DFT results

RhCo (P4/mmm), (110) surface, 9.2 Å film | PET-OMat-S (machine-learned potential) | specific surface energy: 2.30 J m-2
ordered Hf0.5Ti0.5TaGe (I4mm, No. 107), (100)-oriented surface, 3.8 Å thick film | mBEEF (remark: doubtful: it includes the strain energy of another functional's geometry) | specific surface energy: 2.26 J m-2
BaSrRhGe (R3m, No. 160), (11-20)-oriented surface, 4.3 Å thick film | r²SCAN | specific surface energy: 0.58 J m-2
Ti2CO (I41/amd, No. 141), (110)-oriented surface, 6.0 Å thick film | MACE-MPA-0 (machine-learned potential) | specific surface energy: 2.82 J m-2
LaCu2P2 (P-3m1, No. 164), (11-20)-oriented surface, 7.9 Å thick film | HSE06 (remark: doubtful: it includes the strain energy of another functional's geometry) | specific surface energy: 0.82 J m-2
Ca2IrZn6 (P-3m1, No. 164), (0001)-oriented surface, 11.9 Å thick film | OFR2 (remark: doubtful: it includes the strain energy of another functional's geometry) | specific surface energy: 0.97 J m-2
Cs2TeO2F4 (C2/m, No. 12), (010)-oriented surface, 6.3 Å thick film | r²SCAN | specific surface energy: 0.25 J m-2
Ti2CoNiSi2 (Pmc21, No. 26), (010)-oriented surface, 20.7 Å thick film | HISS (remark: doubtful: it includes the strain energy of another functional's geometry) | specific surface energy: 2.89 J m-2
barium hafnium sulfide (BaHfS3) (Pnma, No. 62), (001)-oriented surface, 13.8 Å thick film | SG4 (remark: doubtful: it includes the strain energy of another functional's geometry) | specific surface energy: 0.62 J m-2
HgZnSeTe (Pmn21), (110) surface, 7.7 Å film | optPBE-vdW (remark: doubtful: it includes the strain energy of another functional's geometry) | specific surface energy: 0.39 J m-2
Ti3CN2 (P4/nmm, No. 129), (100)-oriented surface, 7.5 Å thick film | r²SCAN | specific surface energy: 3.27 J m-2
NbCoAl (Pnma, No. 62), (100)-oriented surface, 6.0 Å thick film | HSE06 (remark: doubtful: it includes the strain energy of another functional's geometry) | specific surface energy: 2.54 J m-2